First-principles data

Calculations on a V_{Mn}⁰ center (next to 4 Br and 2 S) in monoclinic Bi1 Br1 Mn1 S2 in C2/m, monoclinic (vs. pure elements, 30 atoms/cell) with PET-OMat-S (machine-learned potential) (remark: not the ground state) yield a defect formation energy of 1.44 eV.

With DFT (PBEsol), we obtain for a V_{Sb}⁰ center (6-fold site) in hexagonal Ba1 Pd6 Sb4 in P-6m2, hexagonal (vs. pure elements, 33 atoms/cell) a defect formation energy of 1.68 eV.